single gas-phase pair of neutral Co and Br atoms, lowest electronic state found, classical scattering by the repulsive part of the potential, Br striking Co at rest, by laboratory energy by scalar-relativistic r2SCAN (remark: not checked against measurements) → nuclear stopping cross section per target atom at a projectile energy of 236 eV 422 eV Å², nuclear stopping cross section per target atom at a projectile energy of 707 eV 805 eV Å², nuclear stopping cross section per target atom at a projectile energy of 2356 eV 1470 eV Å², nuclear stopping cross section per target atom at a projectile energy of 7068 eV 2240 eV Å²
the gas-phase dissociative electron attachment e⁻ + HNEt2 → CH3CHNHCH2CH3 + H⁻, parent molecule: diethylamine by PBE0-D3(BJ)//ωB97X-D3(BJ) (remark: not checked against measurements) → thermochemical threshold Eth(0 K) 3.09 eV
4H-SiC (P63mc), interstitial As by r2SCAN (remark: the spin is unsure; a lower state may be missing) → unpaired-electron count n_unp at a net charge of +3 0.0
W substituting for one Mo atom at a depth of 2.5 Å in Mo(111) by r2SCAN+rVV10 on rescaled rev-vdW-DF2 geometries (remark: the same calculation in rev-vdW-DF2 missed its lab check on pure metals) → substitutional formation energy E_form (W supplied by solid tungsten, Mo removed to solid molybdenum) 0.04 eV, segregation energy ΔE_seg referenced to a like site 5.2 Å beneath the surface (negative values favour this site) 0.01 eV
bixbyite Y2O3, V_O-V_O, charge +1, spin 1/2, about C2 symmetry by DD-PBE0 on HSE06 geometries → total spin population on the O atoms 0.17 electrons, total spin population on the Y atoms 0.83 electrons
Pd on W's site in free-standing monolayer 2H-WS2 by HSE06 (remark: an unsure charge correction; such values missed their lab check) → (1-/2-) double acceptor level above the valence band 2.71 eV, (1-/2-) double acceptor level below the conduction band -0.35 eV, ε(-1/-2) vs. vacuum -3.41 eV
wurtzite Al0.75Sc0.25N with Ca on 2.08% of the cation sites and O on 2.08% of the anion sites, stress-free, one quasi-random Al35Sc12CaN47O cell by PBEsol (remark: the same calculation in r2SCAN+rVV10 missed its lab check) → electronic dielectric constant in the basal plane 5.22, electronic contribution-only relative permittivity ε∞,33, 3 ∥ c 5.45
zinc-blende ZnS(110), with one H2S for each top Zn, a third of them split into SH and H, Cl atom (in ClMoO2; bonded to Mo) of the adsorbed product of the step S-H* + MoO2Cl2 → S-MoO2Cl* + HCl, coverage 0.82 per nm² by HSE06 ΔSCF on r2SCAN+rVV10 geometries (remark: its lab check passed, but had no case like this; the surface is metastable, as it has a lower form; the product may have lower forms) → EB(Cl 2p3/2) (adsorbate-free surface E_vac = 0, calibrated to one experimental line) 204.22 eV
Fe_S in free-standing monolayer 2H-MoS2 by dielectric-dependent range-separated hybrid r2SCAN (remark: such values missed their lab check) → (1+/0) donor level above the valence band 1.13 eV, donor ionization energy (1+/0) 1.62 eV, ε(+1/0) vs. vacuum -5.52 eV, acceptor ionization energy (0/1-) 2.14 eV, (0/1-) acceptor level below the conduction band 0.62 eV, ε(0/-1) vs. vacuum -4.52 eV
gas-phase protolysis Pt(MeCp)(CH3)3 + HCOOH → Pt(HCOO)(CH3)3 + MeCpH, MeCpH: 1-methylcyclopentadiene by ωB97X-D3(BJ) → entropy of activation at 298 K with respect to the free reactants (singlet channel, 1 bar standard state) -189.5 J/(mol K), ΔE_ZPE (singlet TS minus separated reactants) -8.6 kJ/mol
cubic Laves phase TaCr2, r2SCAN structure by HSE06 + Boltzmann transport with a constant mean free path (remark: not checked against measurements) → transverse ordinary magnetoresistance Δρ/ρ0 (three-axis mean, B × mean free path = 100 T·nm) 0.26 %, transverse ordinary magnetoresistance Δρ/ρ0 (three-axis mean, B × mean free path = 1000 T·nm) 13 %, longitudinal orbital magnetoresistance Δρ/ρ at Bℓ = 100 T nm, averaged over three axes 0.11 %, longitudinal orbital magnetoresistance Δρ/ρ at Bℓ = 1000 T nm, averaged over three axes 5.7 %
clean ruthenium (0001) surface, reaction [C2H5O]* + Hf(NMe2)4 → NMe2* + [C2H5O]Hf(NMe2)3 (Hf(NMe2)4 = tetrakis(dimethylamido)hafnium) at a full inhibitor layer of ethanol (bound by EtOH → C2H5O* + ½ H2; 5.7 per nm²), less one molecule per cell,, 1.57 nm² cell by optB88-vdW//r2SCAN+rVV10 (remark: not checked against measurements; from a constrained structure, not a true saddle; the top may be a constrained point on the way into the layer) → transition-state energy referenced to the reactants at infinite separation 0.58 eV
clean TiN(100), Ga atom (bonded to 3 C, and to N of the surface) of intact adsorbed GaEt3, coverage 0.86 per nm² by r2SCAN ΔSCF on r2SCAN+rVV10 geometries (remark: not checked against measurements) → initial-state part of the Ga 2p3/2 shift (relative to Ga bonded to 3 C in gaseous GaEt3, after adding the adsorbate-free surface's work function) -0.58 eV
a 4-layer stack of BN in Ab Bc Ca Ac stacking, sites lettered from the bottom, anions in capitals by optB86b-vdW (remark: not checked against measurements) → valence-band maximum (VBM) vs. vacuum above the slab -5.718 eV, conduction band edge Ec relative to the vacuum level on the upper side -1.694 eV
adsorbate-free Cu(111), C atom (bonded to 2 H and 2 C; one of 2 alike) of intact adsorbed tricarbonyl(1,3-cyclohexadiene)ruthenium, coverage 1.14 per nm² by r2SCAN on r2SCAN+rVV10 geometries (remark: at best metastable, as a reacted form is lower) → Bader charge on C in the ground state 0.04 e, spread of initial-state C 1s binding-energy shifts over like sites (maximum minus minimum) 0.07 eV
Si0.5Ge0.5(100)-(2×1), with one H on each dimer atom, reaction Ge-H* + SiHCl3 → Ge-Cl* + SiH2Cl2, 1.22 nm² cell, gas at 10 Pa by transition-state theory on optB88-vdW//r2SCAN+rVV10 (remark: r2SCAN+rVV10 missed its lab check on sticking probabilities; one random arrangement of the alloy) → log10 of the site-normalized net reaction rate in s⁻¹ at 150 °C, with competing channels neglected -9.8, log10 of the site-normalized net reaction rate in s⁻¹ at 250 °C, with competing channels neglected -7.9, log10 of the site-normalized net reaction rate in s⁻¹ at 350 °C, with competing channels neglected -6.5, log10 of the site-normalized net reaction rate in s⁻¹ at 450 °C, with competing channels neglected -5.5
2H-MoSe2, H_i by r2SCAN+rVV10 → Q_Bader(H), q = +1 -0.35 e, Q_Bader(H), q = 0 -0.31 e, Q_Bader(H), q = -1 -0.30 e
H2S adsorbed on Ge(100)-(2×1), with one OH and one H on each dimer, and every OH on the same side of the row, coverage 0.78 per nm², intact by RPBE-D3//r2SCAN+rVV10 (remark: not checked against measurements) → Ead (negative values indicate attraction to the surface) -0.42 eV
beta-Ga2O3, V_Ga, octahedral Ga site, charge -3, no free-carrier scattering, averaged over directions by PBEsol (partly with r2SCAN force constants) + T-matrix and Boltzmann transport (remark: the same calculation in r2SCAN missed its lab check on dopants that give free carriers; the defect's scattering is probably a little low; a lower structure may have been missed; this charge state may not be the stable one) → n_defect for a 10% reduction in κL at 300 K 2.7e+19 cm^-3, n_defect for a 50% reduction in κL at 300 K 4e+20 cm^-3
gas-phase reaction AsCl → As + Cl by ωB97M(2)//PBE0-D3(BJ) → enthalpy of bond dissociation at 298 K 302.1 kJ/mol
AlN(10-10) surface with each top-layer Al capped by one NH2 and each top-layer N by one H, band of the antisymmetric Si-C stretch of CH3 bonded to Si (mixed with the rock of CH3 bonded to Si; one mode per cell) at the reacting site after the step N-H* + SiMe3(NMe2) → N-SiMe3* + HNMe2, 0.9 nm² cell by PBEsol (remark: the product may have lower forms) → harmonic vibrational wavenumber ν̃ 666 cm^-1
wurtzite GaN (P63mc), Mg on Ga's site next to a vacancy of Ga, charge -1, spin 3/2, about C1 symmetry, nucleus: Ga with 4 N at 1.93 to 1.95 Å, 3.85 Å from the atom with the most spin by DD-PBE0 on HSE06 geometries (remark: the isotropic part lacks core polarization) → isotropic hf interaction constant a of ⁶⁹Ga -31.2 MHz, b(⁶⁹Ga) (axial hf term, A∥ = a + 2b) -0.47 MHz
bare CoSi2(111) slab whose topmost trilayer is Si–Co–Si, O atom (bonded to H and C; donating an H bond to O) of intact adsorbed hexafluoroacetylacetone (enol), coverage 0.91 per nm² by r2SCAN ΔSCF on r2SCAN+rVV10 geometries (remark: not checked against measurements) → core-level O 1s binding-energy shift (relative to O bonded to H and C in gaseous Hhfac, after adding the adsorbate-free surface's work function) -3.03 eV, initial-state part of the O 1s shift (relative to O bonded to H and C in gaseous Hhfac, after adding the adsorbate-free surface's work function) -0.86 eV, final-state (screening) part of the O 1s shift (relative to O bonded to H and C in gaseous Hhfac, after adding the adsorbate-free surface's work function) -2.17 eV
amorphous TiO2 with 4.1 OH/nm², reaction O-H* + Ru(EtCp)2 → O-Ru(EtCp)* + EtCpH (Ru(EtCp)2 = bis(ethylcyclopentadienyl)ruthenium) at a full inhibitor layer of ethanol (bound by EtOH + OH* → C2H5O* + H2O; 4.1 per nm²), less one molecule per cell,, 1.46 nm² cell by r2SCAN+rVV10 (remark: not checked against measurements; one patch of a glass that a learned potential made) → adsorbed-product state energy with respect to the isolated reactants 0.59 eV
orthorhombic La2Ni3 (Cmce), r2SCAN structure, axes a < c < b by HSE06 → (ρ₀λ)_a, constant mean free path 21.4 ×10⁻¹⁶ Ω m², b-axis ρ₀λ figure of merit in the constant-mean-free-path approximation 19.2 ×10⁻¹⁶ Ω m², ρλ along the c axis at constant λ 16.4 ×10⁻¹⁶ Ω m², resistivity times electron mean free path (same λ for all states, from the directional mean of the conductivity) 18.7 ×10⁻¹⁶ Ω m²
single gas-phase pair of neutral K and Mo atoms, lowest electronic state found, head-on collision, by centre-of-mass energy by scalar-relativistic r2SCAN (remark: not checked against measurements) → apsis of the collision at 1000 eV 0.565 Å, apsis of the collision at 3000 eV 0.3862 Å
ligand-exchange pathway from SiHCl3 + Zn(C2H5)2 to SiHCl2CH2CH3 + Zn(C2H5)Cl in the gas phase by r2SCAN-D4//ωB97X-D3(BJ) (remark: not checked against measurements) → reaction enthalpy ΔHr (298 K) -89.9 kJ/mol
elementary step MoNCl* → MoCl* + N* over Mo/N-terminated β-Mo2N(001) by RPBE//rev-vdW-DF2 (remark: the surface itself rearranges) → reaction barrier measured from the adsorbed reactant 0.96 eV
single gas-phase pair of neutral C and Ca atoms, lowest electronic state found, head-on collision, by centre-of-mass energy by scalar-relativistic MP2 (remark: not checked against measurements) → apsis of the collision at 1000 eV 0.3211 Å, apsis of the collision at 3000 eV 0.1922 Å
amorphous In-Ga-Zn-O (In:Ga:Zn = 1:3:6), Ga atom (bonded to 5 O; to 4 O without the defect; 2.49 Å from the defect) at interstitial H (charge -1; as a hydroxyl; nearest metals Zn at 2.5 Å, Ga at 2.5 Å, In at 2.6 Å, Zn at 2.6 Å and Zn at 2.9 Å) by r2SCAN (remark: such values missed their lab check; a learned potential made the glass; metals trap two of the electrons, and in HSE06 such forms are almost never as stable as charge +1; includes a lasting rearrangement of the glass) → nuclear quadrupole coupling constant C_Q of ⁷¹Ga 6.1 MHz, EFG asymmetry parameter η 0.84
an isolated pair of neutral H and Nb atoms, lowest electronic state found, relative to the separate atoms by scalar-relativistic PBE0 (remark: not checked against measurements) → energy relative to the separated atoms at R = 0.05 Å 7832.8 eV, energy relative to the separated atoms at R = 0.07 Å 4904.5 eV, energy relative to the separated atoms at R = 0.1 Å 2874.2 eV, energy relative to the separated atoms at R = 0.125 Å 1996.7 eV, energy relative to the separated atoms at R = 0.15 Å 1449.6 eV, energy relative to the separated atoms at R = 0.2 Å 842.1 eV
gaseous [Y(OiPr)3]2 by PBE0-D3(BJ) → total dipole moment 0.21 D, highest occupied molecular orbital eigenvalue, ε_HOMO -6.98 eV, theoretical HOMO-LUMO separation 6.41 eV, ZPE 1538.3 kJ/mol, molar entropy under standard conditions of pressure, 298 K 992 J/(mol K), strongest IR band position (harmonic) 1210 cm^-1